trigonal ZnBaOS (space group No. 156)
functional: r²SCAN
mean Bader charge (Ba): 1.51 e
mean Bader charge (Zn): 1.02 e
mean Bader charge (O): -1.38 e
mean Bader charge (S): -1.15 e

tetragonal Ru5Mg2GeB2 (space group No. 127)
functional: r²SCAN
mean Bader charge (Mg): 1.63 e
mean Bader charge (Ru): -0.56 e
mean Bader charge (Ge): 0.12 e
mean Bader charge (B): -0.29 e

hexagonal PbK2O3 (space group No. 193)
functional: r²SCAN
mean Bader charge (K): 0.82 e
mean Bader charge (Pb): 1.99 e
mean Bader charge (O): -1.21 e

cubic Ag2SO4 (space group No. 227)
functional: r²SCAN
mean Bader charge (Ag): 0.75 e
mean Bader charge (S): 4.04 e
mean Bader charge (O): -1.39 e

PtAg5Zn6 (space group Immm)
functional: r²SCAN
mean Bader charge (Pt): -1.03 e
mean Bader charge (Ag): -0.25 e
mean Bader charge (Zn): 0.38 e

Na4AlCr3O8 (space group R-3m)
functional: r²SCAN+U
mean Bader charge (Na): 0.86 e
mean Bader charge (Al): 2.57 e
mean Bader charge (Cr): 1.82 e
mean Bader charge (O): -1.43 e

Cr2Rh3Ir3 (space group Pmmm)
functional: r²SCAN
mean Bader charge (Cr): 1.08 e
mean Bader charge (Rh): -0.22 e
mean Bader charge (Ir): -0.50 e

rhombohedral Sc8CSe3S3 (space group No. 166)
functional: r²SCAN
mean Bader charge (Sc): 1.55 e
mean Bader charge (C): -2.39 e
mean Bader charge (Se): -1.55 e
mean Bader charge (S): -1.77 e

CrP2F (space group Cmcm)
functional: r²SCAN
mean Bader charge (Cr): 1.28 e
mean Bader charge (P): -0.22 e
mean Bader charge (F): -0.84 e

GdAmV2O8 (space group I-4m2)
functional: r²SCAN
mean Bader charge (Gd): 2.26 e
mean Bader charge (Am): 2.23 e
mean Bader charge (V): 2.26 e
mean Bader charge (O): -1.13 e

triclinic GaMnTl2O6 (space group No. 1)
functional: r²SCAN
mean Bader charge (Tl): 1.60 e
mean Bader charge (Mn): 1.83 e
mean Bader charge (Ga): 2.00 e
mean Bader charge (O): -1.17 e

monoclinic Mn3Sc2Si4 (space group No. 14)
functional: r²SCAN
mean Bader charge (Sc): 1.48 e
mean Bader charge (Mn): 0.29 e
mean Bader charge (Si): -0.96 e

KSrCuBr4 (space group P21/m)
functional: r²SCAN+rVV10
mean Bader charge (K): 0.86 e
mean Bader charge (Sr): 1.59 e
mean Bader charge (Cu): 0.48 e
mean Bader charge (Br): -0.73 e

monoclinic VLi4Te3O12 (space group No. 3)
functional: r²SCAN
mean Bader charge (Li): 0.91 e
mean Bader charge (V): 2.21 e
mean Bader charge (Te): 3.08 e
mean Bader charge (O): -1.26 e

triclinic C9H6N2O2S (space group No. 2)
functional: r²SCAN+rVV10
mean Bader charge (C): 0.42 e
mean Bader charge (H): 0.17 e
mean Bader charge (O): -1.22 e
mean Bader charge (N): -1.32 e
mean Bader charge (S): 0.27 e

ZrTaB4 (space group P6/mmm)
functional: r²SCAN
mean Bader charge (Zr): 1.58 e
mean Bader charge (Ta): 1.56 e
mean Bader charge (B): -0.79 e

tetragonal Ga4Mo2Y (space group No. 139)
functional: r²SCAN
mean Bader charge (Y): 1.61 e
mean Bader charge (Mo): 0.08 e
mean Bader charge (Ga): -0.44 e

tetragonal SnHfBiO6 (space group No. 102)
functional: r²SCAN
mean Bader charge (Bi): 2.26 e
mean Bader charge (Hf): 2.74 e
mean Bader charge (Sn): 2.60 e
mean Bader charge (O): -1.27 e

monoclinic SrO2 (space group No. 15)
functional: r²SCAN
mean Bader charge (Sr): 1.62 e
mean Bader charge (O): -0.81 e

Gd3AuO6 (space group P-1)
functional: r²SCAN
mean Bader charge (Gd): 2.15 e
mean Bader charge (Au): 1.11 e
mean Bader charge (O): -1.26 e

hexagonal Sn3MgLa5 (space group No. 193)
functional: r²SCAN
mean Bader charge (La): 1.09 e
mean Bader charge (Mg): 0.03 e
mean Bader charge (Sn): -1.83 e

KTlSiSeS2 (space group C2/m)
functional: r²SCAN+rVV10
mean Bader charge (K): 0.84 e
mean Bader charge (Tl): 0.58 e
mean Bader charge (Si): 2.57 e
mean Bader charge (Se): -1.19 e
mean Bader charge (S): -1.40 e

tetragonal AlAu4Cu2 (space group No. 139)
functional: r²SCAN
mean Bader charge (Cu): 0.33 e
mean Bader charge (Au): -0.65 e
mean Bader charge (Al): 1.95 e

tetragonal Al4AuCu (space group No. 123)
functional: r²SCAN
mean Bader charge (Cu): -3.21 e
mean Bader charge (Au): -3.53 e
mean Bader charge (Al): 1.69 e

orthorhombic GaYSr2Te5 (space group No. 36)
functional: r²SCAN+rVV10
mean Bader charge (Sr): 1.50 e
mean Bader charge (Y): 1.86 e
mean Bader charge (Ga): 0.66 e
mean Bader charge (Te): -1.10 e

orthorhombic Pd4RhY (space group No. 65)
functional: r²SCAN
mean Bader charge (Y): 1.90 e
mean Bader charge (Rh): -0.29 e
mean Bader charge (Pd): -0.40 e

orthorhombic ZrO2 (space group No. 62)
functional: r²SCAN
mean Bader charge (Zr): 2.68 e
mean Bader charge (O): -1.34 e

tetragonal AuFeY2C (space group No. 123)
functional: r²SCAN
mean Bader charge (Y): 1.76 e
mean Bader charge (Fe): 0.10 e
mean Bader charge (Au): -1.75 e
mean Bader charge (C): -1.88 e

triclinic NiLa3SiS7 (space group No. 1)
functional: r²SCAN
mean Bader charge (La): 1.93 e
mean Bader charge (Ni): 0.44 e
mean Bader charge (Si): 2.71 e
mean Bader charge (S): -1.28 e

monoclinic Bi2RbCsO4 (space group No. 5)
functional: r²SCAN
mean Bader charge (Cs): 0.83 e
mean Bader charge (Rb): 0.85 e
mean Bader charge (Bi): 1.69 e
mean Bader charge (O): -1.27 e

CsYHgF6 (space group Imma)
functional: r²SCAN
mean Bader charge (Cs): 0.95 e
mean Bader charge (Y): 2.38 e
mean Bader charge (Hg): 1.34 e
mean Bader charge (F): -0.78 e

monoclinic In2NiNa3O6 (space group No. 12)
functional: r²SCAN+U
mean Bader charge (Na): 0.86 e
mean Bader charge (Ni): 1.41 e
mean Bader charge (In): 1.87 e
mean Bader charge (O): -1.29 e